DFT results

## gaseous Ag(Me-amd)⁺, doublet, cation of: (N,N'-dimethylacetamidinato)silver
ωB97X-D3(BJ) results
center-to-ligand Ag-N separation: 2.342 angstrom
angle subtended at Ag by two N atoms: 56 °

## gaseous [Ag(iPr-fmd)]2, iPr-fmd: N,N'-diisopropylformamidinato
PBE0-D3(BJ) results
Ag-L bond length (L bound through N): 2.093 angstrom
IAO net atomic charge on the central silver atom: 0.50 e
Bader partial charge on the Ag centre: 0.47 e
intramolecular distance between the two central atoms: 2.749 angstrom